Calculated properties

gas-phase EI fragmentation pathway SnCl₂(OH)₂ + e⁻ → SnCl(OH)₂ + Cl⁺ + 2e⁻ by CCSD(T)//ωB97X-D3(BJ) (remark: not checked against measurements) → thermochemical threshold at 0 K 16.61 eV
4-cation-layer rutile (P42/mnm) TiO₂(110) slab in vacuum, relaxed in-plane lattice parameters, as-cut surface areas, clean surfaces by r²SCAN on r²SCAN+rVV10 geometries (remark: not checked against measurements) → surface formation energy (mean of both faces) 0.59 J/m^2, absolute vacuum-level difference between the two surfaces 0.00 eV
the reaction cyclo[CCHCHCHCH]* → CHCHCHCHC* on Al/Ni-terminated NiAl(110) by harmonic transition-state theory on rev-vdW-DF2 (remark: this method missed its lab check on barriers) → log10 k_fwd (s⁻¹) at 200 °C 1.0, log10 k_fwd (s⁻¹) at 300 °C 3.1, log10 k_fwd (s⁻¹) at 400 °C 4.6, log10 of the reverse rate constant in s⁻¹ at 300 °C 4.8
amorphous InGaZnO4 of low density (4.75 g/cm³), Ga atom (bonded to 4 O; 3.72 Å from the defect) at an O vacancy holding one H (charge -1; as H on metal; the missing O was bonded to 1 In, 1 Ga and 1 Zn; nearest metals In at 2.0 Å, Zn at 2.0 Å, Ga at 2.0 Å, Ga at 3.0 Å and Zn at 3.7 Å) by r²SCAN (remark: such values missed their lab check; a learned potential made the glass; it may ionize in a larger cell; metals trap two of the electrons, and in HSE06 such forms are almost never as stable as charge +1) → ⁷¹Ga QCC (C_Q) -13.8 MHz, electric field gradient asymmetry parameter 0.35
bare W(110), reaction C4H12NSi* + H2 → C4H13NSi + H* at a full inhibitor layer of bis(dimethylamino)dimethylsilane (bound by SiMe2(NMe2)2 → SiC4H12N* + C2H6N*; 1.3 per nm²), 1.48 nm² cell, gas at 10 Pa by transition-state theory on r²SCAN+rVV10 (remark: this method missed its lab check on layers' densities and losses; the products lie above the transition state; the saddle covers only an earlier part of the step; the saddle may be that of another motion) → Arrhenius activation energy Ea with the adsorbed state as initial state, T = 250 °C 0.19 eV, log10 of the first-order pre-exponential factor for reaction of the adsorbed species in s⁻¹ at 250 °C 10.0, log10 of the rate constant from the adsorbed state in s⁻¹ at 250 °C 8.1, log10 of the reactive uptake coefficient at 250 °C -10.2
two-atom system of uncharged Tc and Ru in free space, spin-polarized (unrestricted), lowest state found by scalar-relativistic Hartree-Fock (remark: unlike r2SCAN's) → difference between the numbers of majority- and minority-spin electrons at 0.4 Å 3, difference between the numbers of majority- and minority-spin electrons at 0.45 Å 3, difference between the numbers of majority- and minority-spin electrons at 0.8 Å 5, difference between the numbers of majority- and minority-spin electrons at 0.9 Å 5, difference between the numbers of majority- and minority-spin electrons at 1.1 Å 5, difference between the numbers of majority- and minority-spin electrons at 1.2 Å 5
Sn-substituted Ruddlesden-Popper Sr₂TiO₄ (2 Sn on Ti sites per 4 f.u.), lowest arrangement found, stress-free, space group P21/c, the ideal Ruddlesden-Popper cell's axes a ≤ b, single domain at 0 K and fixed strain by LDA (remark: the same calculation in r2SCAN+rVV10 missed its lab check) → directionally averaged static relative permittivity εr 22.5, static dielectric constant along a 25.8, static dielectric constant along b 25.8, static permittivity εc 15.9
aqueous [Hf(C2H3O2)(OH)3(H2O)2], distorted octahedral, singlet, ligand bound by 1 carboxyl O; ligand, in any protonation state: acetate by ωB97M-V/SMD//B3LYP-D4 with no outer waters → IAO partial charge of Hf 1.72 e, intrinsic atomic orbital charge on the acetate ligand -0.57 e, mean IAO partial charge on the OH ligands -0.48 e, average IAO charge per water ligand 0.14 e, intrinsic atomic orbital (IAO) charge of the most positive hydrogen 0.438 e
amorphous Si3N4 with 4.3 NH2 and 4.3 NH per nm², reaction N-H* + SiH3(NSi2H6) → N-SiH2(NSi2H6)* + H2, 1.16 nm² cell by HSE06-D3(BJ)//r²SCAN+rVV10 (remark: r2SCAN+rVV10 missed its lab check on barriers; a lower path may exist; an unconfirmed saddle; its edge-sharing tetrahedra may be unusually reactive; one patch of a glass that a learned potential made; the slab has a lower form) → ETS − EIS, with the adsorbed state as initial state (IS) 1.01 eV, ΔETS (vs. separated reactants) 0.09 eV
tetragonal MoSi₂ in No. 139, freestanding 0.59 nm (101) film, slab of 6 atomic planes cleaved to leave Si 0.99 Å above the underlying Mo plane on each face, conduction along [1-1-1] at 300 K by r²SCAN (remark: not checked against measurements) → ballistic-limit G/W 4.63 G₀/nm, area-normalized ballistic conductance 0.605 ×10¹⁵ S/m², (G_bal/A)/(G_bal/A)_bulk 4.47, conductivity ratio σ/σ_bulk assuming equal, constant relaxation times 2.77
perovskite SrTiO₃ with 2 substitutional Ta_Ti and 1 V_Sr in 4 formula units, lowest-energy config. found, stress = 0, SG C2, pseudocubic a ≤ b ≤ c, single domain, 0 K, const. strain by LDA (remark: the same calculation in r2SCAN+rVV10 missed its lab check; a very soft mode makes the permittivity uncertain along one axis; the cell is polar, so this may be a frozen ferroelectric's response; omits the quantum motion that keeps real SrTiO3 non-polar) → directionally averaged static relative permittivity εr 189, static dielectric constant along a 239, static dielectric constant along b 188, static permittivity εc 139
α-cristobalite SiO₂ (101) with silanol number αOH = 4.9 nm⁻² (single silanols), O atom (in C7H11HfO2; bonded to C and Hf; accepting an H bond from O) of the adsorbed product of the step O-Hf(MeCp)2(OMe)* + H2O → O-Hf(MeCp)(OH)(OMe)* + MeCpH (earlier: Hf(MeCp)2Me(OMe) binds at O-H and loses Me as CH4), adsorbate coverage of 0.61 per nm² by HSE06 ΔSCF on r²SCAN+rVV10 geometries (remark: not checked against measurements; the product may have lower forms) → core-level O 1s binding-energy shift (relative to O bonded to C and Hf in gaseous Hf(MeCp)2Me(OMe)) 0.90 eV